formula  symmetry  case  method  remark  result
SnPtSe4  P-3m1, trigonal  -  PBE  -  electronic DOS in a window of about ±0.4 eV centered on the Fermi energy 0.211 states/eV per atom
Hf3As2S3  P-62m, hexagonal  -  revPBE  -  electronic DOS in a window of about ±0.4 eV centered on the Fermi energy 0.170 states/eV per atom
TaW5N6  P3m1, trigonal  -  LDA  -  electronic DOS in a window of about ±0.4 eV centered on the Fermi energy 0.677 states/eV per atom
TaNbCo6  P4/mmm, tetragonal  -  PBE  -  electronic DOS in a window of about ±0.4 eV centered on the Fermi energy 1.016 states/eV per atom
TiMo2NbS8  P3m1, trigonal  iron incorporated on the molybdenum sublattice (site 2 of 2), site fraction 1/6  PBE+D3(BJ)  -  electronic DOS in a window of about ±0.4 eV centered on the Fermi energy 0.417 states/eV per atom; spin polarization near E_F 16.07 %; net μ_spin per cell 1.658 Bohr magnetons; maximum atom-resolved spin moment 1.167 Bohr magnetons
ZrTiPb2  Pmma, orthorhombic  -  LDA  -  electronic DOS in a window of about ±0.4 eV centered on the Fermi energy 0.682 states/eV per atom
ZrZn2Al  P4/mmm  -  PBEsol  -  electronic DOS in a window of about ±0.4 eV centered on the Fermi energy 0.344 states/eV per atom
MgY2  R32  -  revPBE  -  electronic DOS in a window of about ±0.4 eV centered on the Fermi energy 1.297 states/eV per atom
EuGe2-type barium disilicide  -  neutral barium self-interstitial, 54-atom supercell  r²SCAN+D4  -  electronic DOS in a window of about ±0.4 eV centered on the Fermi energy 0.347 states/eV per atom
CsCl-type ruthenium monosilicide  Pm-3m, cubic  tin incorporated on the silicon sublattice, site fraction 1/16  LDA (VWN)  -  electronic DOS in a window of about ±0.4 eV centered on the Fermi energy 0.178 states/eV per atom
PtZnGa2Al2  R3m, rhombohedral  neutral platinum on the gallium site (4-fold site), 24-atom supercell  PW91  -  electronic DOS in a window of about ±0.4 eV centered on the Fermi energy 0.357 states/eV per atom
W3MoSi8  P2/m, monoclinic  -  r²SCAN+rVV10  -  electronic DOS in a window of about ±0.4 eV centered on the Fermi energy 0.098 states/eV per atom
YHg  Pm-3m  -  LDA  doubtful  electronic DOS in a window of about ±0.4 eV centered on the Fermi energy 0.955 states/eV per atom
NbWS2Se2  P-6m2, hexagonal  -  GFN1-xTB (tight binding)  -  electronic DOS in a window of about ±0.4 eV centered on the Fermi energy 0.584 states/eV per atom; Voigt–Reuss–Hill shear modulus 5.85 GPa; isotropic Young's modulus in the Voigt–Reuss–Hill (VRH) scheme 16.89 GPa; elastic modulus C11 69.63 GPa; elastic modulus C12 68.92 GPa; elastic modulus C13 21.62 GPa
Li2Y  Fd-3m, cubic  -  PBE  doubtful: the average over energy may be far from the value at the Fermi level itself, and can even change the other way  electronic DOS in a window of about ±0.4 eV centered on the Fermi energy 0.949 states/eV per atom
HfZrN  Pmn21, orthorhombic  -  r2SCAN  -  electronic DOS in a window of about ±0.4 eV centered on the Fermi energy 0.414 states/eV per atom
SnSi2Ge3  P3m1, trigonal  aluminum incorporated on the tin sublattice, site fraction 1/4  PBE  -  electronic DOS in a window of about ±0.4 eV centered on the Fermi energy 0.101 states/eV per atom
TaCrN2  P-6  -  r2SCAN  -  electronic DOS in a window of about ±0.4 eV centered on the Fermi energy 0.292 states/eV per atom; spin polarization near E_F 51.45 %; maximum atom-resolved spin moment 1.855 Bohr magnetons
RuO2  P42/mnm  Cl substituting for O, 1 in 16  r2SCAN  -  electronic DOS in a window of about ±0.4 eV centered on the Fermi energy 0.589 states/eV per atom
Zr4CN3  C2/m  -  r2SCAN  -  electronic DOS in a window of about ±0.4 eV centered on the Fermi energy 0.257 states/eV per atom
ZrTaSi2  R-3m, rhombohedral  hafnium incorporated on the zirconium sublattice, site fraction 1/7  AM05  -  electronic DOS in a window of about ±0.4 eV centered on the Fermi energy 0.510 states/eV per atom
Pt2S2SeTe  Pm, monoclinic  -  PBE  -  electronic DOS in a window of about ±0.4 eV centered on the Fermi energy 0.229 states/eV per atom
SrSnP  P4/nmm, tetragonal  -  optB88-vdW  -  electronic DOS in a window of about ±0.4 eV centered on the Fermi energy 0.275 states/eV per atom
PdNi  C2/m, monoclinic  silver incorporated on the nickel sublattice, 8.33% Ag substitution  PBEsol  -  electronic DOS in a window of about ±0.4 eV centered on the Fermi energy 1.413 states/eV per atom; spin polarization near E_F -59.10 %; net μ_spin per cell 11.76 Bohr magnetons; maximum atom-resolved spin moment 0.836 Bohr magnetons